Calculations on an O atom (bonded to 3 In and 1 Zn; 2.36 Å from the defect) at an O vacancy with two H 4.3 Å away (charge 0; as two H on metals; the missing O was bonded to 4 In; the metals nearest to the vacant site are In at 2.2 Å, In at 2.7 Å, In at 2.7 Å, In at 2.9 Å and Zn at 3.0 Å) in indium zinc oxide (amorphous, 1 In per 2 Zn) with r²SCAN (remark: not checked against measurements; a learned potential made the glass; includes a lasting rearrangement of the glass; with the core hole its sign may differ) yield an initial-state O 1s binding-energy shift (relative to its element's mean in the defect-free film) of 0.24 eV and an initial-state O 1s binding-energy shift (relative to the same atom without the defect) of 0.44 eV.
Calculations on threefold-coordinated Si with back bonds to one Ge, one O and one Si near the interface of HfO2/SiO2 on Si-strained Si0.5Ge0.5(001) (0.7 Å into the Si0.5Ge0.5 from interface 1, the upper (001) face of Si0.5Ge0.5 against SiO2, total charge 0, reaction: Si• + HF → Si-F + H) with r²SCAN (remark: one path at one site in one model; not checked against measurements) yield a reaction energy from separated reactants to separated products of -0.14 eV.
With r²SCAN, we obtain for vacancy-mediated migration of antimony in Ti2N (titanium nitride) (#136) (replacing titanium, with a titanium-site vacancy as its partner) a magnetic moment of Sb (at the transition state) of 0 μB, a relaxation volume (at the transition state) of 6.7 Å³, a shortest Sb-N distance (at the transition state) of 2.58 Å and a shortest Sb-Ti distance (at the transition state) of 2.64 Å.
Calculations on Sc-doped polar orthorhombic HfO2 (Pca2₁) with Sc on 6.25% of cation sites and charge-compensating vacancies on 1.56% of O sites ((111)-oriented film at -1% epitaxial strain, biaxial, one Hf30Sc2O63 special quasirandom structure, uniform switching in which polar layers become spacers and vice versa) with r²SCAN+rVV10 (remark: not checked against measurements) yield a switching barrier of 71.4 meV per formula unit, an energy of the reversed state relative to the start, with the dopants left in place of 13.7 meV per formula unit, a spontaneous polarization (half the charge switched along c) of 53.0 μC/cm² and a spontaneous polarization (normal to the film) of 31.2 μC/cm².
Calculations on Nb_{Ga} in wurtzite GaN (charge +1, spin 1/2, about C1 symmetry, nucleus: Ga with 4 N at 1.93 to 1.96 Å, 3.28 Å from the atom with the most spin, the lower in isotropic coupling's size of 2 such) with DD-PBE0 on HSE06 geometries (remark: the isotropic part lacks core polarization) yield an isotropic ⁶⁹Ga hyperfine coupling a of 84.3 MHz and an axial ⁶⁹Ga hyperfine coupling b (A∥ = a + 2b) of 3.75 MHz.
Calculations on V at the Σ19 (116)[1-10] STGB in bcc Mo (A = 0.61 nm² per solute) with GGA-PBEsol (remark: the same calculation in r2SCAN missed its lab check) yield a segregation energy from a substitutional site in bulk Mo (negative if bound) (most stable site) of -0.32 eV.
With HSE, we obtain for N_O defect near the interface between amorphous Al2O3 and the amorphous InGaZnO4 beneath it (a-Al2O3 side, 0.4 Å from interface 2, local coordination 2 Al + 2 In) (remark: one site in one model; a metastable level; includes a wider rearrangement of the stack; this method missed its lab check) a transition level above valence band of amorphous InGaZnO4 (+2/+1) of 2.13 eV, a transition level below conduction band of amorphous InGaZnO4 (+2/+1) of 0.49 eV, a transition level above valence band of amorphous Al2O3 (+2/+1) of 1.99 eV, a transition level below conduction band of amorphous Al2O3 (+2/+1) of 3.45 eV, a transition level above valence band of amorphous InGaZnO4 (+1/0) of 2.09 eV and a transition level below conduction band of amorphous InGaZnO4 (+1/0) of 0.53 eV.
Calculations on gaseous MoCp(allyl) (name: (allyl)(cyclopentadienyl)molybdenum) with G0W0@ωB97X-D3(BJ)//ωB97X-D3(BJ) (remark: not checked against measurements; a ground state's spin is unsure) yield a binding energy of occupied level 19 (counted from the highest, with levels of like energy grouped) of 24.1 eV and a binding energy of occupied level 20 (counted from the highest, with levels of like energy grouped) of 27.0 eV.
With transition-state theory with Eckart tunneling on CCSD(T)//ωB97X-D3(BJ), we obtain for the homogeneous gas-phase protolytic reaction between GaH2(CH3) and H2 producing GaH3 and CH4 (remark: the same calculation in ωB97M-V missed its lab check on rates; its basis overbinds saddles with such heavy atoms, so the barrier is probably too low) a log10 of the rate constant in cm³ molecule⁻¹ s⁻¹ (100 °C, high-pressure limit) of -30.3, a log10 of the rate constant in cm³ molecule⁻¹ s⁻¹ (200 °C, high-pressure limit) of -26.7, a log10 of the rate constant in cm³ molecule⁻¹ s⁻¹ (300 °C, high-pressure limit) of -24.2 and a log10 of the rate constant in cm³ molecule⁻¹ s⁻¹ (400 °C, high-pressure limit) of -22.4.
With r²SCAN + T-matrix and Boltzmann transport, we obtain for Cr_{i} in zinc-blende CSi (charge state +1, 5 unpaired electrons, free-carrier scattering neglected, defect concentration 1 × 10²⁰ cm⁻³) (remark: this method missed its lab check on dopants that give free carriers; the defect's scattering is probably a little low; leaves out scattering by the defect's spin or reorientation; may not be converged in the phonon mesh) a reduction of the lattice thermal conductivity at 300 K of 56 % and an added thermal resistivity at 300 K of 2.5 m K/kW.
With r²SCAN-D4/SMD//B3LYP-D4, we obtain for the cleavage of the V–O bond by aqueous F⁻ in the VO(OH)2-OVO(OH)2 cluster model of V2O5 (3 additional explicit water molecules, 1 M etchant, pathway in which the metal first binds the incoming group) (remark: this method missed its lab check; includes the metal's uptake of water; the metal may hold too few waters; forms with a further bridge, which can be much lower, were left out) a Gibbs energy of the intermediate relative to the separated reactants (with the bond whole and a new group other than water on the metal, 25 °C) of -35.1 kJ/mol and a Gibbs energy of the product complex relative to the separated reactants (25 °C) of -15.5 kJ/mol.
With r²SCAN, we obtain for an O atom (bonded to 1 Ga and 2 Zn; 3.56 Å from the defect) at interstitial H (charge -1; as a hydroxyl; nearest metals Ga at 2.5 Å, Ga at 2.6 Å, Zn at 2.6 Å, Zn at 2.9 Å and Zn at 3.4 Å) in gallium zinc oxide (amorphous, 1 Ga per 1 Zn) (remark: such values missed their lab check; a learned potential made the glass; metals trap two of the electrons; includes a lasting rearrangement of the glass) a quadrupole coupling C_Q of ¹⁷O of 5.12 MHz and a field-gradient asymmetry η of 0.36.
With transition-state theory on r²SCAN+rVV10 with PBEsol's prefactor, we obtain for an isolated Mn adatom on Rh(111) under 1.5% biaxial compressive strain (remark: not checked against measurements; the slab's magnetism may be an artefact) a rate per path of hopping in the easiest direction (25 °C) of 3.5e+10 s⁻¹ and a rate per path of hopping in the easiest direction (100 °C) of 8e+10 s⁻¹.
With ωB97X-D3(BJ), we obtain for the gas-phase ligand exchange B(CH3)3 + GeH4 → BH(CH3)2 + GeH3CH3 a B-C distance (reacting bond in the first reactant) of 1.58 Å, a B-C Mayer bond order (reacting bond in the first reactant) of 1.19, a Hirshfeld charge on the B in the first reactant of 0.20 e, a Ge-H distance (reacting bond in the second reactant) of 1.53 Å, a Ge-H Mayer bond order (reacting bond in the second reactant) of 0.96 and a Hirshfeld charge on the Ge in the second reactant of 0.24 e.
With r²SCAN, we obtain for a regular Al-O bond near the interface of Al2O3 on cation-terminated In0.5Ga0.5As(001) (1.3 Å into the amorphous Al2O3 from interface 1, the upper cation-terminated (001) face of In0.5Ga0.5As against Al2O3, total charge 0, reaction: among the atoms of Al-O + HCl, a step that breaks In-Cl, O-Al, Al-O and O-H and forms As-In, O-H, Al-O and Al-Cl) (remark: one path at one site in one model; a more direct path may be much lower; an end point may not be fully relaxed; more than one step, with one saddle converged; the path dips below its end; only H's modes are counted, with one too many at the saddle; not checked against measurements) a zero-point correction to the forward barrier (with hydrogen) of -0.096 eV, a zero-point correction to the forward barrier (with deuterium) of -0.068 eV, a zero-point correction to the reverse barrier (with hydrogen) of -0.103 eV, a zero-point correction to the reverse barrier (with deuterium) of -0.073 eV, a zero-point correction to the reaction energy (with hydrogen) of 0.007 eV and a zero-point correction to the reaction energy (with deuterium) of 0.005 eV.
Calculations on CNH2 adsorbed on Al-terminated NiAl(100) with optB88-vdW//rev-vdW-DF2 (remark: the same calculation in rev-vdW-DF2 missed its lab check) yield a formation energy (against CH4(g), NH3(g) and H2(g)) of 1.32 eV.
Calculations on the (Te_{Si} + As_{Si}) complex in diamond cubic Si (#227) (most stable configuration of each charge state) with r²SCAN yield a lowest principal value of the elastic dipole (positive if it expands the crystal) (charge +1, Fermi level at the valence band top) of 6.9 eV, a middle principal value of the elastic dipole (positive if it expands the crystal) (charge +1, Fermi level at the valence band top) of 6.9 eV and a highest principal value of the elastic dipole (positive if it expands the crystal) (charge +1, Fermi level at the valence band top) of 14.7 eV.
With RPBE, we obtain for NaCl (sodium chloride) (#225) (pure shear stress on the (111) plane in the [11-2] direction) (remark: not checked against measurements; in r2SCAN an instability sets in before the peak) an engineering shear strain at the peak stress of 36.8 %.
Calculations on perovskite BaTiO3 with 1 In and 1 Nb both substituting for Ti per 8 formula units (lowest-energy configuration found, relaxed at zero stress, space group Cm, pseudocubic axes a ≤ b ≤ c, single domain, clamped, 0 K) with GGA-PBEsol (remark: the same calculation in r2SCAN+rVV10 missed its lab check; seems to include a switch that may be irreversible; the cell is polar, so this may be a frozen ferroelectric's response) yield a permittivity between fields of ±1 MV/cm (along b) of 147, a polarization induced by 1 MV/cm (along b, in the stiffer sense) of 4.71 μC/cm², an energy density stored at 1 MV/cm (along b, in the stiffer sense) of 2.18 J/cm³, a polarization induced by 1 MV/cm (along b, in the softer sense) of 21.19 μC/cm² and an energy density stored at 1 MV/cm (along b, in the softer sense) of 7.19 J/cm³.
Calculations on gaseous PhNMe2 (name: N,N-dimethylaniline) with CCSD(T)//ωB97X-D3(BJ) yield a vertical ionization energy of 7.38 eV and an adiabatic ionization energy of 7.19 eV.
With ωB97X-D3(BJ), we obtain for gaseous Nb((CH3)3CN)(N(CH3)2)2I a dipole moment of 3.69 D.
Calculations on the gas-phase oxidative addition Ir(acac)(cod) + N2H4 → Ir(acac)(NH2)2(cod) (acac: acetylacetonate, cod: 1,5-cyclooctadiene) with ωB97X-D3(BJ) yield a reaction entropy at 298 K and 1 bar of -175.9 J/(mol K) and a zero-point contribution to the reaction enthalpy of 3.4 kJ/mol.
Calculations on one impact of a neutral 25 eV Ar atom on F/W(110) with 14.2 F per nm² added to the bare surface (normal incidence, trajectory passing 1.68 Å from a F atom 1.6 Å above the top and 1.37 Å from a F atom 1.3 Å above the top, slab at 0 K, depth measured down from the host's highest atom, negative above it) with r²SCAN molecular dynamics (remark: one trajectory, not a mean) yield a gain in potential energy (at 1.2 fs) of -0.03 eV, a gain in potential energy (at 7.1 fs) of 0.10 eV, a gain in potential energy (at 13 fs) of 1.25 eV, a gain in potential energy (at 19.1 fs) of 5.15 eV, a gain in potential energy (at 27.1 fs) of 7.68 eV and a gain in potential energy (at 38.5 fs) of 17.62 eV.
With LAK on r²SCAN geometries, we obtain for an In atom (bonded to 6 O; 2.76 Å from the defect) at interstitial H (charge +1; as a hydroxyl; nearest metals Ga at 2.5 Å, In at 2.6 Å, In at 2.8 Å, In at 2.8 Å and In at 3.1 Å) in amorphous In-Ga-Zn oxide (In:Ga:Zn = 2:3:1) (remark: such values missed their lab check, which had only other elements; a learned potential made the glass) a quadrupole coupling C_Q of ¹¹⁵In of 156 MHz.